Crystal; Space group; Case; Functional; Remark; Result; expt.
ordered SrSe0.5S0.5; P4/mmm, tetragonal; -; LAK; -; energy of mixing from SrSe and SrS in the Fm-3m structure 15.70 meV/atom; -
K2NaLiAu4S4; Imm2, orthorhombic; -; MACE-MPA-0 (machine-learned potential); doubtful: it relaxed to a cell whose proportions differ from the given one's by over 8%; highest zone-centre vibration of the computed cell 329.2 cm⁻¹; -
BaTl2; P63/mmc, hexagonal; -; PET-OMat-S (machine-learned potential); -; volume 36.0 Å³/atom; -
CdHgZn2S4; P3m1, trigonal; -; r²SCAN; -; "lattice constant a 3.966 Å; lattice constant c 13.21 Å"; -
tantalum nitride (TaN); P63/mmc, hexagonal; (10-10) surface, d_slab = 12.5 Å; PBE; -; work function 4.38 eV; TaN (phase not stated): work function 4.3 eV (film, approximate, gate metal)
Na8MgIn3Pb4; P-6m2; -; PBE; -; density of states within about 0.4 eV of the Fermi level 0.359 states/eV per atom; -
Hf2ZrSe5Te; -; Te(Se)^0 (site 3 of 5) in a sheet, calculated in a cell of 27 atoms; LDA; doubtful; work function 5.20 eV; -
HfTa3Se5O3; Pmm2; -; PBEsol; -; volume 19.3 Å³/atom; -
willemite-II silicon nitride; -; N(i)^0, N-rich case, periodic cell with 28 atoms; LDA; doubtful: it includes the strain energy of another functional's geometry; formation energy 3.63 eV; -
ordered HfGe0.5Si1.5; C2, monoclinic; (100) surface, d_slab = 8.8 Å; r²SCAN; -; density of states within about 0.2 eV of the Fermi level 0.386 states/eV per atom; -
sinoite (disilicon dinitride oxide); -; Ga(Si), 1-in-12 replacement; PBE; -; substitution energy 4.10 eV; -
Sn2MgCdO4; -; two-dimensional crystal; WC; doubtful; ionization potential 5.11 eV; -
CdSn2Te3; P-3m1, trigonal; (10-10) surface, d_slab = 7.8 Å; PET-OMat-S (machine-learned potential); -; surface energy 0.22 J/m2; -
ZrSSe; C2/m; sheet, 1 layer; PBE; -; calculated smallest direct gap 0.697 eV; -
AuPt; P4/mmm; (110) surface, 11.9 Å film; PBE; -; density of states within about 0.2 eV of the Fermi level 0.904 states/eV per atom; -
ordered Ga0.2Al0.8As; Imm2, orthorhombic; (100) surface, d_slab = 8.0 Å; rSCAN; doubtful: it includes the strain energy of another functional's geometry; surface energy 0.82 J/m2; -
In3Ga2P4As; Imm2, orthorhombic; -; PET-OMAD-S+D3(BJ) (machine-learned potential); without LO-TO splitting; highest zone-center phonon 352 cm-1; -
TaNbSSe3; P3m1, trigonal; Bi(Se) (site 2 of 6), 1-in-18 replacement; PBE+D3(BJ); -; density of states within about 0.4 eV of the Fermi level 0.627 states/eV per atom; -
wurtzite SiGe; P63mc; (10-10) surface, 16.9 Å film, hydrogen-capped; HSE06@PBE; doubtful: differences from other cells or methods may come from unequal k-meshes, smearings or other settings; calculated band gap 1.26 eV; Si0.5Ge0.5 (alloy, amorphous): optical gap 1.45 eV (film, hydrogenated a-Si,Ge:H, about 50 at.% Ge, glow discharge, Tauc plot)
ordered Mg0.5Zn0.5F2; Cmmm, orthorhombic; V(F)^0 (next to 2 Mg and 1 Zn), biaxial ε∥ = -2% on (001) ≡ {001}_tet, 24 atoms/cell; PBE; -; largest spin moment on one atom 0.124 μB; -
GeBi2Te4; -; two-dimensional crystal, at an in-plane biaxial strain of +3%; r²SCAN+rVV10; doubtful; ionization potential 4.93 eV; -
ordered Rb0.75Na0.25H; Pm-3m, cubic; -; PBE; -; "mean electronic relative permittivity 2.967; long-wavelength refractive index (mean over directions) 1.723; birefringence (extraordinary less ordinary index) 0.000"; -
Au4Al; R-3m; (10-11) surface, 10.3 Å film; EAM (force field); -; surface energy 1.07 J/m2; -
Gd3InN; Pm-3m, cubic; -; r²SCAN; doubtful; "density of states within about 0.4 eV of the Fermi level 0.318 states/eV per atom; spin polarisation near the Fermi level 40.10 %"; -